Calculated properties

When Ga₂MoVHf₂ (P4̄m2, tetragonal) is calculated with LDA (remark: doubtful: it includes the strain energy of another functional's geometry), the mixing energy relative to HfVGa and HfMoGa in the P4/nmm structure is -30.02 meV/atom.